DFT results

compound, space group, functional, VB1–VB2 splitting [eV]
KCu2H3, Cmcm, DFT-r2SCAN, 0.00
rhombohedral TmHIBr, R3m, r2SCAN+rVV10, 0.03
Rb3Dy2YS6, C2/m, r2SCAN+rVV10, 0.00
rhombohedral potassium scandium hafnium sulfide (K₃Sc₃HfS₈), R-3m, DFT-r2SCAN, 0.00
orthorhombic Lu₃B₅O₁₂, Pmna, DFT-r2SCAN, 0.00
tetragonal Sr₂CuInO₃S, P4/nmm, DFT-r2SCAN, 0.00
tetragonal Cs₄TeSe, P4/mmm, r2SCAN+rVV10, 0.00
monoclinic rubidium neodymium yttrium sulfide (Rb₃NdY₂S₆), C2/m, r2SCAN+rVV10, 0.00